Calculated properties

oxygen vacancy in TiN(001)/m-HfO2(010)/TiN(001) stack with 7.5 extra O atoms per nm², distance to the outermost electrode plane 4.4 Å, interface 2, in HfO2 (monoclinic), coordination 3 Hf, sheet density 9.4×10¹³ cm⁻² by DFT-r2SCAN (remark: one site in one model; only its sign was checked against measurements) -> electron barrier shift (positive for an increase in effective work function) -0.53 eV